DFT results

Task: estimate the LAK on r2SCAN geometries result for an O atom (bonded to 1 In, 1 Ga and 2 Zn; 3.23 Å from the defect) at an O vacancy (charge +2; the missing O was bonded to 1 In, 1 Ga and 2 Zn; nearest metals Zn at 2.0 Å, Ga at 2.1 Å, Zn at 2.1 Å, In at 2.9 Å and Zn at 3.1 Å) in low-density a-InGaZnO4 model with ρ = 4.75 g·cm⁻³ (remark: such values missed their lab check; a learned potential made the glass).
Answer: electric quadrupole coupling constant C_Q of the O-17 nucleus 3.62 MHz

Q: What does LAK on r2SCAN geometries give for an O atom (bonded to 4 Ga at 1.90 to 2.01 Å) in Ga2O3 with an amorphous structure (defect-free, quenched sample 2) (remark: such values missed their lab check; a learned potential made the glass)?
A: The electric quadrupole coupling constant C_Q of the O-17 nucleus is -0.70 MHz.

Q: What does LAK on r2SCAN geometries give for an O atom (bonded to 3 In and 1 Zn; 3.07 Å from the defect) at an O vacancy (charge +2; the missing O was bonded to 3 In and 1 Zn; nearest metals Zn at 2.3 Å, In at 2.3 Å, In at 2.4 Å, In at 2.7 Å and Zn at 3.1 Å) in amorphous In-Ga-Zn oxide (In:Ga:Zn = 10:1:1) (remark: such values missed their lab check; a learned potential made the glass)?
A: The electric quadrupole coupling constant C_Q of the O-17 nucleus is 1.34 MHz.

Q: What does HSE06 on r2SCAN geometries give for an O atom (bonded to 4 In; 2.86 Å from the defect) at interstitial H (charge -1; as a hydroxyl; nearest metals In at 2.5 Å, Ga at 2.5 Å, In at 2.6 Å, In at 2.6 Å and In at 2.9 Å) in amorphous In-Ga-O with In:Ga = 2:1 (remark: such values missed their lab check; a learned potential made the glass; it may ionize in a larger cell; metals trap two of the electrons, and in HSE06 such forms are almost never as stable as charge +1; includes a lasting rearrangement of the glass)?
A: The electric quadrupole coupling constant C_Q of the O-17 nucleus is -2.97 MHz.

Task: estimate the LAK on r2SCAN geometries result for an O atom (bonded to 2 In and 1 Zn at 1.89 to 2.05 Å) in amorphous oxide with a metal composition of In:Ga:Zn = 2:2:1 (defect-free, quenched sample 2) (remark: such values missed their lab check; a learned potential made the glass).
Answer: electric quadrupole coupling constant C_Q of the O-17 nucleus 4.43 MHz

Task: estimate the HSE06 on r2SCAN geometries result for an O atom (bonded to 1 In and 2 Ga; 2.34 Å from the defect) at interstitial H (charge -1; as a hydroxyl; nearest metals Ga at 2.4 Å, Ga at 2.5 Å, Ga at 2.9 Å, In at 3.1 Å and Ga at 3.3 Å) in amorphous oxide with a metal composition of In:Ga:Zn = 1:4:1 (remark: such values missed their lab check; a learned potential made the glass; metals trap two of the electrons, and in HSE06 such forms are almost never as stable as charge +1; the sign means little, as η is near 1).
Answer: electric quadrupole coupling constant C_Q of the O-17 nucleus 5.12 MHz

Q: What does LAK on r2SCAN geometries give for an O atom (bonded to 4 Zn; 3.39 Å from the defect) at interstitial H (charge +1; as a hydroxyl; nearest metals Ga at 2.3 Å, Zn at 2.4 Å, Zn at 2.5 Å, Zn at 2.6 Å and In at 3.1 Å) in amorphous oxide with a metal composition of In:Ga:Zn = 1:1:2 (remark: such values missed their lab check; a learned potential made the glass; the sign means little, as η is near 1)?
A: The electric quadrupole coupling constant C_Q of the O-17 nucleus is 2.28 MHz.

Task: estimate the LAK on r2SCAN geometries result for an O atom (bonded to 1 In and 2 Ga; 3.12 Å from the defect) at an O vacancy (charge +2; the missing O was bonded to 2 In and 2 Zn; nearest metals In at 2.0 Å, In at 2.2 Å, Zn at 2.7 Å, Zn at 3.2 Å and Zn at 3.7 Å) in amorphous oxide with a metal composition of In:Ga:Zn = 1:3:2 (remark: such values missed their lab check; a learned potential made the glass).
Answer: electric quadrupole coupling constant C_Q of the O-17 nucleus 4.35 MHz

Task: estimate the LAK on r2SCAN geometries result for an O atom (bonded to 1 In and 3 Zn; 2.74 Å from the defect) at an O vacancy (charge 0; the missing O was bonded to 1 In and 3 Zn; nearest metals In at 1.2 Å, Zn at 2.0 Å, Zn at 2.4 Å, Zn at 2.8 Å and Zn at 3.3 Å) in amorphous oxide with a metal composition of In:Ga:Zn = 3:1:1 (remark: such values missed their lab check; a learned potential made the glass).
Answer: electric quadrupole coupling constant C_Q of the O-17 nucleus 1.60 MHz

Task: estimate the LAK on r2SCAN geometries result for an O atom (bonded to 2 In and 1 Ga; 3.56 Å from the defect) at interstitial H (charge -1; as H on metal; nearest metals In at 1.7 Å, In at 2.0 Å, Ga at 2.6 Å, Ga at 2.7 Å and Ga at 3.5 Å) in amorphous oxide with a metal composition of In:Ga:Zn = 3:2:1 (remark: such values missed their lab check; a learned potential made the glass; usually not the lowest form at this charge).
Answer: electric quadrupole coupling constant C_Q of the O-17 nucleus 5.15 MHz

Q: What does LAK on r2SCAN geometries give for an O atom (bonded to 3 In and 1 Zn; 3.41 Å from the defect) at interstitial H (charge +1; as a hydroxyl; nearest metals Zn at 2.4 Å, In at 2.5 Å, Ga at 2.6 Å, Ga at 2.9 Å and In at 2.9 Å) in amorphous In-Ga-Zn oxide (In:Ga:Zn = 3:1:2) (remark: such values missed their lab check; a learned potential made the glass; includes a lasting rearrangement of the glass)?
A: The electric quadrupole coupling constant C_Q of the O-17 nucleus is -2.88 MHz.

Q: What does LAK on r2SCAN geometries give for an O atom (bonded to 2 Ga and 2 Zn; 2.91 Å from the defect) at an O vacancy holding two H (charge 0; as two H on metals; the missing O was bonded to 3 Ga; nearest metals Ga at 1.6 Å, Ga at 2.2 Å, Ga at 3.1 Å, Zn at 3.2 Å and Ga at 3.3 Å) in amorphous Ga-Zn-O with Ga:Zn = 2:1 (remark: such values missed their lab check; a learned potential made the glass)?
A: The electric quadrupole coupling constant C_Q of the O-17 nucleus is -2.86 MHz.

Task: estimate the HSE06 on r2SCAN geometries result for an O atom (bonded to 4 Zn; 3.13 Å from the defect) at an O vacancy (charge 0; the missing O was bonded to 4 Zn; nearest metals Zn at 1.5 Å, Zn at 1.8 Å, Zn at 1.9 Å, Zn at 3.2 Å and Zn at 3.3 Å) in amorphous In-Ga-Zn oxide (In:Ga:Zn = 1:1:4) (remark: such values missed their lab check; a learned potential made the glass).
Answer: electric quadrupole coupling constant C_Q of the O-17 nucleus -2.46 MHz

Task: estimate the HSE06 on r2SCAN geometries result for an O atom (bonded to 1 Ga and 3 Zn; 2.97 Å from the defect) at an O vacancy (charge 0; the missing O was bonded to 4 Zn; nearest metals Zn at 1.5 Å, Zn at 1.7 Å, Zn at 2.0 Å, Zn at 2.1 Å and Zn at 2.8 Å) in amorphous Ga-Zn oxide (Ga:Zn = 1:5) (remark: such values missed their lab check; a learned potential made the glass; the sign means little, as η is near 1).
Answer: electric quadrupole coupling constant C_Q of the O-17 nucleus 3.12 MHz

Task: estimate the LAK on r2SCAN geometries result for an O atom (bonded to 1 In and 3 Zn; 3.71 Å from the defect) at interstitial H (charge -1; as H on metal; nearest metals Zn at 1.7 Å, Zn at 1.8 Å, Zn at 2.5 Å, Zn at 2.6 Å and Zn at 3.0 Å) in amorphous In-Zn-O with In:Zn = 1:3 (remark: such values missed their lab check; a learned potential made the glass; usually not the lowest form at this charge; includes a lasting rearrangement of the glass).
Answer: electric quadrupole coupling constant C_Q of the O-17 nucleus 1.78 MHz

Task: estimate the LAK on r2SCAN geometries result for an O atom (bonded to 2 In, 1 Ga and 1 Zn; 3.51 Å from the defect) at interstitial H (charge -1; as H on metal; nearest metals Zn at 1.6 Å, In at 2.0 Å, Zn at 3.0 Å, Ga at 3.1 Å and Zn at 3.2 Å) in amorphous oxide with a metal composition of In:Ga:Zn = 5:1:6 (remark: such values missed their lab check; a learned potential made the glass; usually not the lowest form at this charge).
Answer: electric quadrupole coupling constant C_Q of the O-17 nucleus 1.12 MHz

Q: What does r²SCAN give for an O atom (bonded to 3 In and 1 Ga at 1.82 to 2.35 Å) in amorphous oxide with a metal composition of In:Ga:Zn = 4:2:3 (defect-free, quenched sample 1) (remark: such values missed their lab check; a learned potential made the glass)?
A: The electric quadrupole coupling constant C_Q of the O-17 nucleus is -2.70 MHz and the asymmetry parameter η of the electric field gradient tensor is 0.41.

Q: What does LAK on r2SCAN geometries give for an O atom (bonded to 3 In and 1 Zn at 1.91 to 2.23 Å) in amorphous In-Zn-O with In:Zn = 5:1 (defect-free, quenched sample 2) (remark: such values missed their lab check; a learned potential made the glass)?
A: The electric quadrupole coupling constant C_Q of the O-17 nucleus is -1.18 MHz.

Q: What does LAK on r2SCAN geometries give for an O atom (bonded to 1 In, 1 Ga and 2 Zn; 3.16 Å from the defect) at an O vacancy holding two H (charge +2; as one H on metal and a hydroxyl; the missing O was bonded to 1 In and 3 Zn; nearest metals Zn at 1.7 Å, Zn at 2.2 Å, Zn at 2.2 Å, In at 2.5 Å and Zn at 3.0 Å) in amorphous oxide with a metal composition of In:Ga:Zn = 2:1:3 (remark: such values missed their lab check; a learned potential made the glass)?
A: The electric quadrupole coupling constant C_Q of the O-17 nucleus is 1.95 MHz.

Task: estimate the HSE06 on r2SCAN geometries result for an O atom (neighbours Zn at 1.98 Å (which has 4 O), Zn at 2.00 Å (4 O), In at 2.09 Å (5 O), Zn at 2.16 Å (5 O); 2.48 Å from the defect) at interstitial H (charge -1; as H on metal; nearest metals Zn at 1.5 Å, Zn at 1.9 Å, Zn at 2.3 Å, In at 2.7 Å and Zn at 3.3 Å) in amorphous oxide with a metal composition of In:Ga:Zn = 2:1:2 (remark: such values missed their lab check; a learned potential made the glass; usually not the lowest form at this charge; includes a lasting rearrangement of the glass; the sign means little, as η is near 1).
Answer: electric quadrupole coupling constant C_Q of the O-17 nucleus 3.43 MHz and asymmetry parameter η of the electric field gradient tensor 0.98

Q: What does LAK on r2SCAN geometries give for an O atom (bonded to 4 In; 3.74 Å from the defect) at interstitial H (charge -1; as H on metal; nearest metals Ga at 1.7 Å, In at 1.7 Å, Ga at 2.6 Å, In at 2.9 Å and In at 3.4 Å) in amorphous In-Ga-O with In:Ga = 3:1 (remark: such values missed their lab check; a learned potential made the glass; usually not the lowest form at this charge; includes a lasting rearrangement of the glass; the sign means little, as η is near 1)?
A: The electric quadrupole coupling constant C_Q of the O-17 nucleus is -1.43 MHz.

Q: What does LAK on r2SCAN geometries give for an O atom (bonded to 3 In and 1 Zn; 2.75 Å from the defect) at an O vacancy holding two H (charge +2; as one H on metal and a hydroxyl; the missing O was bonded to 2 In and 1 Zn; nearest metals In at 2.0 Å, In at 2.1 Å, Zn at 2.3 Å, In at 3.2 Å and Zn at 3.3 Å) in amorphous In-Ga-Zn oxide (In:Ga:Zn = 5:1:3) (remark: such values missed their lab check; a learned potential made the glass)?
A: The electric quadrupole coupling constant C_Q of the O-17 nucleus is -1.53 MHz.

Q: What does r²SCAN give for an O atom (bonded to 1 In, 1 Ga and 1 Zn; 3.36 Å from the defect) at an O vacancy (charge +2; the missing O was bonded to 2 In, 1 Ga and 1 Zn; nearest metals In at 2.0 Å, Zn at 2.2 Å, Ga at 2.3 Å, In at 2.7 Å and Zn at 3.3 Å) in amorphous In-Ga-Zn oxide (In:Ga:Zn = 1:3:6) (remark: such values missed their lab check; a learned potential made the glass; includes a lasting rearrangement of the glass)?
A: The electric quadrupole coupling constant C_Q of the O-17 nucleus is 4.32 MHz and the asymmetry parameter η of the electric field gradient tensor is 0.78.

Q: What does LAK on r2SCAN geometries give for an O atom (bonded to 3 Ga at 1.79 to 2.22 Å) in amorphous Ga-Zn-O with Ga:Zn = 5:1 (defect-free, quenched sample 1) (remark: such values missed their lab check; a learned potential made the glass)?
A: The electric quadrupole coupling constant C_Q of the O-17 nucleus is -5.06 MHz.